Computed values

BPSG (Si28B6P4O75 model, Si:B:P = 14:3:2), reaction Si-O + H2S → Si-SH + H-O of one molecule with one Si-O bond, local geometry of one site picked for a low-energy final state: 1.6 Å bond from the attacked Si (4 O ligands) to the leaving O (bound to 1 B and 1 Si, 140° apart); PBE0-D3(BJ) on r2SCAN+rVV10 geometries (remark: the glass is a bond-switching model); computed HOMO–LUMO gap at Γ of the initial molecule-free cell 7.63 eV; computed reactant-state energy gap of the cell at the Gamma point (molecule alongside) 6.28 eV; computed E_LUMO − E_HOMO at Γ for the TS cell 6.55 eV; computed HOMO–LUMO gap of the product cell at Γ 6.89 eV